Computed values

| formula | symmetry | system | method | remark | result |
|---|---|---|---|---|---|
| CaAsO3 | R-3 | - | r²SCAN | doubtful | direction-averaged hole mass m_h (harmonic mean) 0.990 m0 |
| Ca2IrZnO6 | R3 | - | r²SCAN | - | direction-averaged hole mass m_h (harmonic mean) 1.844 m0; largest local magnetic moment (spin contribution) 1.596 Bohr magnetons |
| Mg4ZrTiO8 | P-1 | - | r²SCAN | - | direction-averaged hole mass m_h (harmonic mean) 0.965 m0 |
| Rb2TiWN4 | I-4 | biaxially strained by +1% in the (001) plane | SCAN+rVV10 | - | direction-averaged hole mass m_h (harmonic mean) 0.693 m0 |
| orthorhombic benzene (C6H6) | - | biaxially strained by +0.75% in the (010) plane | r²SCAN+D3(BJ) | - | direction-averaged hole mass m_h (harmonic mean) 2.401 m0; strain energy 0.067 meV/atom; half-trace of the in-plane stress tensor (compression negative) 0.086 GPa |
| K2SnAs2 | Ibam | [010] axis strained uniaxially by +1.6% | GGA-PBEsol | - | direction-averaged hole mass m_h (harmonic mean) 1.285 m0; strain energy 0.574 meV/atom; axial stress under uniaxial loading (tensile positive) 0.349 GPa |
| HgCdTe2 | P-4m2 | - | r²SCAN | doubtful: the gap is so narrow that the bands may be inverted | direction-averaged hole mass m_h (harmonic mean) 0.067 m0 |
| Cu6SnMoS8 | F-43m | at a pressure of 8 GPa | GGA-PBEsol | - | direction-averaged hole mass m_h (harmonic mean) 0.390 m0 |
| HgGa4As4S | R3m | biaxially strained by -1.2% in the (10-10) plane | GGA-PBEsol | doubtful: the gap is so narrow that the bands may be inverted | direction-averaged hole mass m_h (harmonic mean) 0.068 m0 |
| CsMg3CdP3 | Pmm2 | constrained to the CsMg3CdAs3 lattice | r²SCAN | doubtful | direction-averaged hole mass m_h (harmonic mean) 1.178 m0 |
| ScAg2InS4 | P2/m | - | r²SCAN | doubtful | direction-averaged hole mass m_h (harmonic mean) 0.579 m0 |
| H3PO4 (phosphoric acid) | Cm | at a pressure of 1 GPa | HSE06+D3 | doubtful | direction-averaged hole mass m_h (harmonic mean) 3.333 m0 |
| Pb2NiF6 | P-3m1 | constrained to the Ba2NiF6 lattice | PBEsol+U | doubtful | direction-averaged hole mass m_h (harmonic mean) 5.234 m0 |
| C22H24S2 | P-1 | at 0.5 GPa | GAM | doubtful | direction-averaged hole mass m_h (harmonic mean) 3.640 m0 |
| NaNbS2 | P-6m2 | -2% biaxial strain in the (0001) plane | LDA+SOC | - | direction-averaged hole mass m_h (harmonic mean) 0.688 m0 |
| zircon-type yttrium orthovanadate | - | biaxially strained by +2% in the (100) plane | SCAN+rVV10 | - | direction-averaged hole mass m_h (harmonic mean) 4.325 m0 |
| In3Ga2AlP6 | Pm | - | GLLB-SC | - | direction-averaged hole mass m_h (harmonic mean) 0.279 m0 |
| Ba2Sr4N3H3 | C2/m | +1% biaxial strain in the (010) plane | vdW-DF2 | doubtful | direction-averaged hole mass m_h (harmonic mean) 3.309 m0 |
| Zn4Mg3Se3Te4 | R3m | - | r²SCAN | - | direction-averaged hole mass m_h (harmonic mean) 0.423 m0 |
| Ba5Hf4O13 | I4/mmm | [001] axis strained uniaxially by -1% | r²SCAN | doubtful | direction-averaged hole mass m_h (harmonic mean) 1.515 m0 |
| HgZn5S4Te2 | R3 | - | r²SCAN-L | - | direction-averaged hole mass m_h (harmonic mean) 0.332 m0 |
| tetragonal hafnia | - | - | GGA-PBEsol | doubtful | direction-averaged hole mass m_h (harmonic mean) 1.258 m0 |
| CuPN2 | I-42d | -2.4% uniaxial strain along [001] | GGA-PBEsol | - | direction-averaged hole mass m_h (harmonic mean) 1.812 m0; median photon energy of the optical transitions 7.393 eV; strain energy 3.686 meV/atom; axial stress under uniaxial loading (tensile positive) -4.974 GPa |
| RbLiPtF6 | P312 | - | r²SCAN | doubtful | direction-averaged hole mass m_h (harmonic mean) 7.009 m0 |